First-principles data

The band of the Si-H stretch of SiH bonded to Ge and two Si (one mode per cell) at the reacting site after the step SiH3Cl(g) → SiH2Cl* + H* (at the two atoms of one dimer (bare Si and bare Ge)) on clean Si(001)-2×1 (2.4 nm² cell) was studied in rev-vdW-DF2 (remark: not checked against measurements; the product may have lower forms), where its infrared intensity per cell for polarization perpendicular to the surface equals 9.6 km/mol.

Within harmonic transition-state theory on rev-vdW-DF2, the reaction Rh(MeCp)* → Rh(cyclo[C(CH2)CHCHCHCH])* + H* on Rh(211) precovered with 5.6 O per nm² (slab area 1.07 × 10⁻¹⁴ cm² per cell) (remark: this method missed its lab check on clean surfaces' barriers; the search may have missed a lower arrangement of the layer) is found to have a log₁₀ of the forward rate constant k_f (s⁻¹) at 200 °C of 4.8, a log₁₀ of the forward rate constant k_f (s⁻¹) at 300 °C of 6.1, a log₁₀ of the forward rate constant k_f (s⁻¹) at 400 °C of 7.0 and a log10 k_b (s⁻¹ per site, unit coverages) at 300 °C of 4.5.

Within ωB97M-V/SMD//B3LYP-D4, INT3 of HF2⁻ attack on the Sn-O bond of the Sn(OH)3-OSn(OH)3 cluster model of SnO2 in aqueous solution (no further explicit waters, etchant at 1 mol/L, a path on which the metal first binds the new group; at this point: with the bond whole and a new group other than water on the metal) is found to have a WBI of the Sn–O bond to the leaving group of 0.43, an intrinsic atomic orbital (IAO) charge on the Sn center of 2.06 e and a charge of the departing O atom in the intrinsic atomic orbital basis of -0.86 e.

Ti on Hf's site next to Y on Hf's site in HfZrO4 (Pc) (polar orthorhombic phase, Hf and Zr in alternate (001) planes, charge 0, spin 1/2, about C1 symmetry, nucleus: Zr with 7 O at 2.03 to 2.29 Å, 2.27 Å from the atom with the most spin) was studied in r2SCAN on HSE06 geometries (remark: not checked against measurements; a lower, rearranged state exists), where its quadrupolar coupling constant of ⁹¹Zr equals -33.8 MHz.

Within r2SCAN, antipolar orthorhombic (Pbca) HfO2 with Pr on 12.5% of the cation sites and compensating vacancies on 3.12% of the O sites (stress-free, one quasi-random Hf28Pr4O62 cell) (remark: not checked against measurements) is found to have a smallest pseudocubic lattice constant of 5.091 Å, a median of the three pseudocubic lattice parameters of 5.156 Å and a longest pseudocubic lattice parameter of 5.258 Å.

the splitting of surface-bound SiCl2 into adsorbed SiCl and one chlorine adatom on the silicon-terminated (110) face of Mo3Si precovered with 11.8 oxygen atoms per square nanometer (slab area 1.35 × 10⁻¹⁴ cm² per cell) was studied in r2SCAN+rVV10//rev-vdW-DF2 (remark: the same calculation in rev-vdW-DF2 missed its lab check on clean surfaces' barriers; the surface itself rearranges; the layer rearranges into a higher form than its reference, and a lower one may exist; the layer has a lower arrangement that the search missed; the saddle has no imaginary mode on a rigid slab), where its forward barrier E_a,fwd, referenced to the adsorbed reactant equals 0.56 eV.

Within harmonic transition-state theory on optB88-vdW//rev-vdW-DF2, the reaction Ru(CH2CHCHCH2)(PhEt)* + O* → Ru(CH2CHCHCH)(PhEt)* + OH* on Ru(10-15) precovered with 5.9 O per nm² (1.69 nm² cell, PhEt: ethylbenzene) (remark: the same calculation in rev-vdW-DF2 missed its lab check on clean surfaces' barriers; the layer rearranges into a higher form than its reference, and a lower one may exist; the search may have missed a lower arrangement of the layer; may be too fast, as any rise to the separated fragments isn't counted) is found to have a common logarithm of the rate constant of the forward reaction in s⁻¹ per site, at 200 °C and unit coverages of -0.1, a common logarithm of the rate constant of the forward reaction in s⁻¹ per site, at 300 °C and unit coverages of 2.2 and a common logarithm of the rate constant of the forward reaction in s⁻¹ per site, at 400 °C and unit coverages of 3.7.

Within r2SCAN, a P_Ge-F_i pair in zinc blende Si0.5Ge0.5 (an ordered alloy, charge 0, C3v symmetry, local vibrational mode: the 5th highest of 5, 2-fold degenerate, in a phonon gap) is found to have a 2nd largest fractional contribution to the mode kinetic energy among the 3 Si neighbours 2.34 Å away from the P of the defect of 0.03 and a 3rd highest kinetic energy distribution (KED) fraction among the 3 silicon atoms 2.34 Å from the defect's phosphorus of 0.03.